Computed values

1. trigonal Mg3Cd3S5Se (space group P3m1), V_S⁰ center (site 3 of 5), 36-atom cell, from the pure elements: GGA-PBEsol (remark: doubtful) defect formation energy 2.8 eV
2. tetragonal Ag2InGaSe4 (space group I-4), V_Se⁰ center, 32-atom cell, from the pure elements: r2SCAN meta-GGA (remark: doubtful: it includes the strain energy of another functional's geometry) defect formation energy 2.2 eV
3. In2TeSe (space group R3m), neutral Te vacancy, 28-atom cell, from the pure elements: PBE+D3(BJ) defect formation energy 1.5 eV
4. monoclinic Cs2MnTe2 (space group C2/c), V_Te⁰ center, 30-atom cell, from the pure elements: PET-OMat-S (machine-learned potential) defect formation energy 3.4 eV
5. trigonal InGa3TeSe3 (space group P3m1), Se_Ga⁰ center (site 2 of 3), under +2% of biaxial strain in the (0001) plane (on the ordered crystal's own axes), 32-atom cell, from the pure elements: PBE+D3(BJ) defect formation energy 2.0 eV
6. rhombohedral InGa6As2Sb5 (space group R3m), Sb_As⁰ center (next to 1 Ga and 3 In), 42-atom cell, from the pure elements: GGA-PBEsol defect formation energy 0.4 eV
7. rhombohedral Sn2GeSi (space group R3m), Si_Sn⁰ center (next to 1 Si and 3 Sn), 28-atom cell, from the pure elements: GGA-PBEsol (remark: doubtful: it includes the strain energy of another functional's geometry) defect formation energy 0.0 eV
8. ZrNi5 (space group F-43m), neutral Zr-on-Ni antisite (16-fold site), 24-atom cell, Zr-rich: DFT-LDA defect formation energy -1.6 eV
9. SnPtTe4 (space group P2/m), neutral Sn vacancy, 24-atom cell, from the pure elements: optB88-vdW defect formation energy 1.5 eV
10. rhombohedral Ga2PAs (space group R3m), V_Ga⁰ center (next to 4 P), 32-atom cell, from the pure elements: MACE-MPA-0 (machine-learned potential) defect formation energy 3.0 eV
11. trigonal MgZnO2 (space group P-3m1), V_O⁰ center (next to 6 Zn), 48-atom cell, from the pure elements: DFT-LDA (remark: doubtful: it includes the strain energy of another functional's geometry) defect formation energy 5.2 eV
12. orthorhombic SnGeSe2 (space group Pmc2_1), Ge_i⁰ center, 32-atom cell, from the pure elements: DFT-LDA (remark: doubtful: it includes the strain energy of another functional's geometry) defect formation energy 1.5 eV
13. trigonal HfTa2C3 (space group P-3m1), V_Ta⁰ center (site 2 of 3), 48-atom cell, from the pure elements: DFT-LDA (remark: doubtful: it includes the strain energy of another functional's geometry) defect formation energy 5.4 eV
14. Hf3N4 (space group I-43d), neutral N vacancy, 28-atom cell, N-rich: MACE-MPA-0 (machine-learned potential) defect formation energy 3.9 eV
15. tetragonal BaCuGaP2 (space group I-4m2), V_Ga⁰ center, 25-atom cell, from the pure elements: GGA-PBEsol defect formation energy 1.6 eV
16. CsCl-type TaW, V_W⁰ center, 32-atom cell, Ta-rich: SevenNet-l3i5 (machine-learned potential) defect formation energy 2.5 eV
17. orthorhombic Sn3GeO8 (space group Immm), V_O⁰ center (site 3 of 3), 24-atom cell, from the pure elements: GGA-PBE (remark: doubtful: it includes the strain energy of another functional's geometry) defect formation energy 3.7 eV
18. trigonal GaIn2AsSb2 (space group P3m1), In_i⁰ center, 24-atom cell, from the pure elements: GGA-PBE defect formation energy 1.2 eV
19. cubic Cd4Se3S (space group Pm-3m), V_Se⁰ center, 32-atom cell, from the pure elements: PET-OMAD-S (machine-learned potential) defect formation energy 1.8 eV
20. triclinic Ga3Al3As5Sb (space group P1), H_i⁰ center, 24-atom cell, from the pure elements: r2SCAN meta-GGA (remark: doubtful) defect formation energy 1.8 eV
21. TiO2-II (space group Pbcn), V_Ti⁰ center, 24-atom cell, O-rich: r2SCAN+rVV10 (remark: doubtful: it includes the strain energy of another functional's geometry) defect formation energy 5.9 eV
22. tetragonal Y2BiO2 (space group I4/mmm), V_O⁰ center, 25-atom cell, from the pure elements: GGA-PBE defect formation energy 6.0 eV
23. Si-II, Si_i⁰ center, 32-atom cell, from the pure elements: GGA-PBEsol defect formation energy 1.7 eV
24. hexagonal TaMoS2Se2 (space group P-6m2), V_S⁰ center, 24-atom cell, from the pure elements: DFT-LDA (remark: doubtful: it includes the strain energy of another functional's geometry) defect formation energy 3.9 eV